The point defect As_O (site 5 of 5) in O2Si (No. 5) (on 1 of 24 sublattice sites) was studied in LDA, where its total spin moment ms of the cell equals 1 μB and its largest on-site spin moment equals 0.298 μB.
The point defect As_Si (next to 4 Hf and 4 Si) in HfSi2 (No. 15) (on 1 of 20 sublattice sites) was studied in PBEsol, where its electronic DOS in a window of about ±0.4 eV centered on the Fermi energy equals 0.289 states/eV per atom.
Within PBEsol, Ag2CoCu(010) surface (No. 12) (8.0 Å thick layer) is found to have a mean nearest-neighbour (NN) spacing of 2.496 angstrom, a film thickness (nucleus to nucleus) of 6.863 angstrom and a shortest interatomic contact of 2.234 angstrom.
When BC2N (phase not stated) is measured, the band gap is 2.0 eV. Within PBE, BC2N (No. 25) is found to have a computed widest DOS gap near the Fermi level EF of 1.768 eV and a computed electronic gap between occupied and empty levels of 1.768 eV.
CNNb2 (No. 156) was studied in PBEsol, where its V/N equals 13.3 A^3/atom.
Within PBEsol, BCaGeP(100) surface (No. 129) (4.0 Å thick layer) is found to have a surface energy of 0.73 J/m2.
Within TPSS, NbW2 (No. 139) is found to have an electronic DOS in a window of about ±0.4 eV centered on the Fermi energy of 0.429 states/eV per atom.
Within LDA, GeNiPtSi (No. 11) is found to have an electronic DOS in a window of about ±0.2 eV centered on the Fermi energy of 0.372 states/eV per atom.
The (10-11) surface of CaZn2As2 (P-3m1) (12.9 Å film) was studied in revPBE (remark: doubtful: it includes the strain energy of another functional's geometry), where its surface energy equals 0.61 J/m2.
Within r2SCAN, the (11-20) surface of Ga2AlSb3 (P3m1) (4.4 Å film) is found to have a surface energy of 0.48 J/m2.
Within r2SCAN, the (001) surface of B20 CoGe (P213) (4.6 Å film) (remark: doubtful: a missing or small moment may come from starting with too little spin, or none) is found to have a surface energy of 1.36 J/m2.
Within AM05, the point defect Ag_Pt in IrMo6Pt (No. 200) (on 1 of 4 sublattice sites) (remark: doubtful: it includes the strain energy of another functional's geometry) is found to have a substitutional energy of 1.95 eV.
Within PET-OMat-S (machine-learned potential), C5Hf2NbTaW (No. 8) is found to have a transverse elastic wave velocity in the polycrystal of 3.733 km/s and a Debye temperature derived from elastic moduli of 545.3 K.
Si(110) surface (No. 12) (hydrogen-terminated film, 13.9 Å thick) was studied in HSE06@PBE, where its E_vac − E_CBM equals 3.41 eV.
Within PBEsol, the (11-20) surface of Cr2NCl (P3m1) (4.7 Å film) (remark: doubtful) is found to have a mean nearest-neighbour (NN) spacing of 1.915 angstrom, a film thickness (nucleus to nucleus) of 5.279 angstrom and a shortest interatomic contact of 1.775 angstrom.
Within PBEsol, the point defect Si_As in ThCr2Si2-type As2BaRu2 (No. 139) (with 3.85% silicon) is found to have an a of 4.149 angstrom, a lattice constant c of 11.98 angstrom, a mean dopant-site bond length (CN = 4) of 2.334 angstrom and a change in average atomic volume of -0.281 %.
2H-AlP(11-20) surface (7.7 Å thick layer) was studied in LDA, where its surface energy equals 0.99 J/m2.
A neutral Se vacancy in zinc-blende BeSe (F-43m) (54-atom cell, Se-rich) was studied in PET-OMat-S (machine-learned potential), where its energy of formation equals 4.83 eV.
delafossite AlAuO2 (No. 166) was studied in MACE-MPA-0 (machine-learned potential), where its V/N equals 11.5 A^3/atom.
Within PBEsol, Sr substituting for Ba (site 2 of 2) in Ba3Hf2SnO9 (P4/mmm) (1 in 6) is found to have an a of 4.137 angstrom, a lattice constant c of 12.35 angstrom, a mean dopant-site bond length (CN = 12) of 2.901 angstrom and a change in average atomic volume of -0.625 %.
Within SevenNet-l3i5 (machine-learned potential), F4KY(11-20) surface (No. 166) (4.0 Å thick layer) is found to have a surface energy of 0.28 J/m2.
Within PBEsol, GeSiSn(010) surface (No. 8) (hydrogen-terminated film, 8.4 Å thick) is found to have an E_vac − E_CBM of 3.39 eV.
The point defect Ge_Si (next to 3 Ni and 6 Pd) in NiPdSi (No. 189) (with 16.7% germanium) was studied in r2SCAN, where its a equals 6.112 angstrom, its lattice constant c equals 3.510 angstrom, its mean dopant-site bond length (CN = 9) equals 2.531 angstrom and its change in average atomic volume equals 1.243 %.
Co2Fe (No. 164) was studied in PBEsol, where its a equals 2.473 angstrom and its lattice constant c equals 6.097 angstrom.